Calculated properties

Ta5Cu4Ge4 (I4/m), (101) surface, 3.4 Å film
functional: GGA-PBEsol
workfunction: 4.36 eV